Computed values

zirconium silver silicide (Zr2AgSi) (P4/mmm) (lattice fixed to that of Zr2AgAl) was studied in HISS, where its calculated band gap equals 0.00 eV.
Zr5Zn (P-62m) (+0.75% shear strain between [1-100] and [11-20]) was studied in HSE06, where its calculated band gap equals 0.00 eV.
Within HSE06+D3, SiF4 (I-43m) is found to have a calculated band gap of 10.25 eV.
Within HISS, intermetallic ScNi5 (Cmmm) is found to have a calculated band gap of 0.00 eV.
Within HISS, HfZr3Pt2N2 (P3m1) is found to have a calculated band gap of 0.00 eV.
BeO2 (Pa-3) (+2% biaxial strain in the (001) plane, other dimensions held) was studied in HSE06, where its calculated band gap equals 6.37 eV.
Within mBEEF, SrCa2NAs (P4/mmm) is found to have a calculated band gap of 0.85 eV.
Within HSE06, intermetallic Ni2CuAl (I4/mmm) ((001)-plane biaxial strain: +1%) is found to have a calculated band gap of 0.00 eV.